Calculated properties

- α-cristobalite SiO2(101) with 4.9 single silanols per nm², C atom (in C8H19HfN2O2; bonded to 3 H and N; one of 2 alike) of the adsorbed product of the step O-Hf(NEtMe)3* + AcOH → O-Hf(NEtMe)2(OAc)* + HNEtMe (earlier: Hf(NEtMe)4 binds at O-H and loses NEtMe as HNEtMe), coverage 0.61 per nm²: r²SCAN ΔSCF on r²SCAN+rVV10 geometries (remark: not checked against measurements; the product may have lower forms) C 1s CLS referenced to C bonded to 3 H and N in free Hf(NMeEt)4, average of 4 like atoms -0.22 eV, initial-state contribution to the C 1s core-level binding-energy shift relative to C bonded to 3 H and N in gaseous Hf(NEtMe)4, averaged over 4 such atoms 0.14 eV, final-state (screening) contribution to the C 1s core-level shift relative to C bonded to 3 H and N in gaseous Hf(NEtMe)4, a mean over 4 such atoms -0.36 eV
- RhCl(PF3)2* → RhCl(PF3)* + PF3* on Rh(211) precovered with 5.6 Al atoms/nm², 1.78 nm² cell: harmonic transition-state theory on rev-vdW-DF2 (remark: this method missed its lab check on clean surfaces' barriers; may be too fast, as any rise to the separated fragments isn't counted) log10 of the probability of reaction per surface impingement from the gas at 300 °C 0.0
- elementary step WF6(ads) + H(ads) → WF5(ads) + HF(ads) on tetragonal WSi2(112) (Si termination) precovered with 7.2 H nm⁻², 1.24 nm² cell: harmonic transition-state theory on optB88-vdW//rev-vdW-DF2 (remark: the same calculation in rev-vdW-DF2 missed its lab check on clean surfaces' barriers; the layer rearranges into a higher form than its reference, and a lower one may exist; only an estimate, as no saddle converged; may be too fast, as any rise to the separated fragments isn't counted) log10 of the forward rate coefficient in s⁻¹ per surface site at 200 °C, for unit coverages of the reactants -12.1, log10 of the forward rate coefficient in s⁻¹ per surface site at 300 °C, for unit coverages of the reactants -7.3, log10 of the forward rate coefficient in s⁻¹ per surface site at 400 °C, for unit coverages of the reactants -3.9
- the reaction CH3N(CH3)CH2CH2N* → CH3N(CH2)CH2CH2N* + H* on Co/Si-terminated CoSi2(110): harmonic transition-state theory on r²SCAN+rVV10//rev-vdW-DF2 (remark: the same calculation in rev-vdW-DF2 missed its lab check on barriers) base-10 logarithm of the forward reaction rate constant in s⁻¹ at 200 °C 4.2, base-10 logarithm of the forward reaction rate constant in s⁻¹ at 300 °C 5.9, base-10 logarithm of the forward reaction rate constant in s⁻¹ at 400 °C 7.1, log₁₀(k_−1/s⁻¹), reverse step, per site with θ = 1 for each reacting adsorbate, T = 300 °C 4.6
- cubic gallium nitride (space group F-43m), in shear on (111) along [1-10], other stresses relaxed: r2SCAN meta-GGA shear stress (true) at 1.4% applied shear strain 1.15 GPa, shear stress (true) at 3.5% applied shear strain 2.83 GPa, shear stress (true) at 7% applied shear strain 5.52 GPa, shear stress (true) at 10.5% applied shear strain 7.96 GPa, shear stress (true) at 14% applied shear strain 10.1 GPa, shear stress (true) at 17.5% applied shear strain 12.0 GPa
- monoclinic gallium oxide, gold atom occupying a gallium lattice site (Au_{Ga}), on the Ga site with 6 O neighbours at a mean 2.00 Å, net spin 0 μB at charge +2 and 1 μB at charge +1: r2SCAN meta-GGA (remark: such values missed their lab check) relaxation energy in charge state +2, from the equilibrium geometry of charge state +1 1.03 eV, S (q = +2, from the q = +1 geometry) 20, effective phonon frequency ħΩ for charge state +2 in the +2/+1 configuration coordinate diagram 45 meV, relaxation energy in charge state +1, from the equilibrium geometry of charge state +2 1.14 eV, S (q = +1, from the q = +2 geometry) 26, effective phonon frequency ħΩ for charge state +1 in the +2/+1 configuration coordinate diagram 38 meV
- corundum (alumina), calcium–fluorine defect pair (Ca_{Al}–F_{O}), charge +1, spin 1/2, about C1 symmetry, nucleus: Al with 6 O at 1.83 to 1.98 Å, 3.28 Å from the atom with the most spin: DD-PBE0 on HSE06 geometries ²⁷Al CQ 3.43 MHz, integrated spin magnetization in the atom's Voronoi volume -0.002 electrons
- loss of one F atom from adsorbed MoF6 to the surface, forming MoF5* and F*, on Si-terminated Mo5Si3(110): harmonic transition-state theory on optB88-vdW//rev-vdW-DF2 (remark: the same calculation in rev-vdW-DF2 missed its lab check on barriers; the saddle is mainly another motion than the bond's breaking; further bonds break past the saddle) base-10 logarithm of the forward reaction rate constant in s⁻¹ at 200 °C 7.8, base-10 logarithm of the forward reaction rate constant in s⁻¹ at 300 °C 8.6, base-10 logarithm of the forward reaction rate constant in s⁻¹ at 400 °C 9.2, log₁₀(k_−1/s⁻¹), reverse step, per site with θ = 1 for each reacting adsorbate, T = 300 °C -1.7, log10 of the probability of reaction per surface impingement from the gas at 300 °C 0.0
- reactant complex of the gas-phase ligand exchange MoO2(acac)2 + BH3 → MoH(O)2(acac) + BH2OC(CH3)(CHC(CH3)(O)), singlet; acac: acetylacetonate: PW6B95-D3(BJ)//ωB97X-D3(BJ) (remark: not checked against measurements) 298 K enthalpy referenced to the isolated reactants -88.9 kJ/mol
- clean Mo(110), band of the in-plane vibration of H bonded to three Mo (mixed with the up-and-down vibration of H bonded to three Mo; the lower in wavenumber of 2 such; one mode per cell) at the reacting site before the step NMe2* + H* → HNMe2 (earlier: HNMe2 dissociates at a bond to H), 1.1 nm² cell: DFT (PBEsol) (remark: such values missed their lab check in r2SCAN+rVV10) ν̃_harm 788 cm⁻¹
- monoclinic hafnium oxide, titanium–nitrogen defect pair (Ti_{Hf}–N_{i}), charge -1, on the O site with 3 Hf at 2.04 to 2.14 Å: r2SCAN meta-GGA (remark: such values missed their lab check) initial-state O 1s core-level binding energy shift relative to the pristine crystal for an atom 0.9 Å from the defect center 1.16 eV, initial-state O 1s core-level binding energy shift relative to the pristine crystal for an atom 2.2 Å from the defect center -0.03 eV, initial-state O 1s core-level binding energy shift relative to the pristine crystal for an atom 2.4 Å from the defect center -0.62 eV, initial-state O 1s core-level binding energy shift relative to the pristine crystal for an atom 2.6 Å from the defect center -0.19 eV, initial-state O 1s core-level binding energy shift relative to the pristine crystal for an atom 2.7 Å from the defect center -0.34 eV, initial-state O 1s core-level binding energy shift relative to the pristine crystal for an atom 2.9 Å from the defect center -0.32 eV
- Si–O scission in SiO2 by F⁻(aq) with NH4⁺(aq) (cluster model: Si(OSiH3)3-OSiH3), 3 further explicit waters, etchant at 1 mol/L, its parts already together, associative path: PBE0-D3(BJ)/SMD//B3LYP-D4 (remark: this method missed its lab check) relative Gibbs energy of the pre-reactive complex (25 °C, separated reactants as zero) 35.3 kJ/mol, Gibbs free energy of the first transition state (Si-F bond formation) relative to the separated reactants at 25 °C 54.0 kJ/mol, ΔG(INT) vs. separated reactants (adduct, 25 °C) 36.8 kJ/mol, free energy of the second transition state (Si–O bond breaking) relative to the isolated reactants at 25 °C 82.6 kJ/mol, product-complex free energy at 25 °C, referenced to the free reactants 47.9 kJ/mol